Computed values

[PBE0-D3(BJ)//ωB97X-D3(BJ)] removal of OH from gaseous IrCl2(OH) to leave IrCl2 (remark: not checked against measurements; a ground state's spin is unsure): energy required to break the bond at T = 0 K = 2.58 eV
[ωB97M-V//ωB97X-D3(BJ)] gas-phase dissociation GaMe2(CH2tBu) → GaMe2 + CH2tBu (remark: not checked against measurements): energy required to break the bond at T = 0 K = 3.13 eV
[r2SCAN-D4//ωB97X-D3(BJ)] gas-phase dissociation SiF(OMe)2 → Si(OMe)2 + F (remark: not checked against measurements): energy required to break the bond at T = 0 K = 4.78 eV
[CCSD(T)//ωB97X-D3(BJ)] unimolecular decomposition of CrOF3(g) to CrOF2(g) and F(g) (remark: not checked against measurements; some of this molecule's thresholds have a large triples correction): energy required to break the bond at T = 0 K = 3.66 eV
[B2GP-PLYP-D3(BJ)//ωB97X-D3(BJ)] the gas-phase dissociation GeCl2 → GeCl + Cl (remark: not checked against measurements): energy required to break the bond at T = 0 K = 4.04 eV
[B2GP-PLYP-D3(BJ)//ωB97X-D3(BJ)] the gas-phase dissociation MoO2EtCl → MoO2Cl + C2H5 (remark: not checked against measurements): energy required to break the bond at T = 0 K = 2.96 eV
[PBE0-D3(BJ)//ωB97X-D3(BJ)] the gas-phase dissociation V(OH)4 → V(OH)3 + OH (remark: not checked against measurements): energy required to break the bond at T = 0 K = 3.81 eV
[PBE0-D3(BJ)//ωB97X-D3(BJ)] unimolecular decomposition of PbH3(g) to PbH2(g) and H(g) (remark: not checked against measurements): energy required to break the bond at T = 0 K = 1.33 eV
[PBE0-D3(BJ)//ωB97X-D3(BJ)] the gas-phase dissociation MoF2 → MoF + F (remark: not checked against measurements): energy required to break the bond at T = 0 K = 5.12 eV
[CCSD(T)//ωB97X-D3(BJ)] the gas-phase dissociation Si(O)H(OH) → SiH(OH) + O (remark: not checked against measurements): energy required to break the bond at T = 0 K = 6.27 eV
[r2SCAN-D4//ωB97X-D3(BJ)] unimolecular decomposition of TaCl4(g) to TaCl3(g) and Cl(g) (remark: not checked against measurements; a ground state's spin is unsure): energy required to break the bond at T = 0 K = 4.44 eV
[B2GP-PLYP-D3(BJ)//ωB97X-D3(BJ)] gas-phase dissociation Ge(CH2Ph)Cl3 → GeCl3 + CH2Ph (remark: not checked against measurements; spin-contaminated): energy required to break the bond at T = 0 K = 3.05 eV
[ωB97M-V//ωB97X-D3(BJ)] the gas-phase dissociation PbCl2 → PbCl + Cl (remark: not checked against measurements): energy required to break the bond at T = 0 K = 3.36 eV
[ωB97M-V//ωB97X-D3(BJ)] the gas-phase dissociation MoCp2Me2 → MoCp2Me + CH3 (remark: not checked against measurements): energy required to break the bond at T = 0 K = 1.81 eV
[CCSD(T)//ωB97X-D3(BJ)] gas-phase dissociation InMe2(SH) → InMe2 + SH (remark: not checked against measurements): energy required to break the bond at T = 0 K = 3.42 eV
[CCSD(T)//ωB97X-D3(BJ)] gas-phase dissociation MoO(NMe2) → Mo(NMe2) + O (remark: not checked against measurements; some of this molecule's thresholds have a large triples correction): energy required to break the bond at T = 0 K = 6.83 eV
[B2GP-PLYP-D3(BJ)//ωB97X-D3(BJ)] gas-phase dissociation BMe(OiPr) → B(OiPr) + CH3 (remark: not checked against measurements): energy required to break the bond at T = 0 K = 2.38 eV
[B2GP-PLYP-D3(BJ)//ωB97X-D3(BJ)] unimolecular decomposition of WOF(g) to WO(g) and F(g) (remark: not checked against measurements; a ground state's spin is unsure): energy required to break the bond at T = 0 K = 5.80 eV
[r2SCAN-D4//ωB97X-D3(BJ)] gas-phase dissociation TaCl4(dmp) → TaCl4 + dmp, dmp: 3-dimethylaminopropyl (remark: not checked against measurements): energy required to break the bond at T = 0 K = 3.02 eV
[ωB97M-V//ωB97X-D3(BJ)] the gas-phase dissociation NbH → Nb + H (remark: not checked against measurements): energy required to break the bond at T = 0 K = 2.67 eV
[PBE0-D3(BJ)//ωB97X-D3(BJ)] gas-phase dissociation HfCpF2 → HfCpF + F (remark: not checked against measurements): energy required to break the bond at T = 0 K = 6.68 eV
[B2GP-PLYP-D3(BJ)//ωB97X-D3(BJ)] the gas-phase dissociation GaMeCl → GaMe + Cl (remark: not checked against measurements): energy required to break the bond at T = 0 K = 2.93 eV
[ωB97M-V//ωB97X-D3(BJ)] gas-phase dissociation Al(OMe)2 → Al(OMe) + OCH3 (remark: not checked against measurements): energy required to break the bond at T = 0 K = 2.47 eV
[PBE0-D3(BJ)//ωB97X-D3(BJ)] gas-phase dissociation Ta(NEt2)2 → Ta(NEt2) + NEt2 (remark: not checked against measurements): energy required to break the bond at T = 0 K = 3.91 eV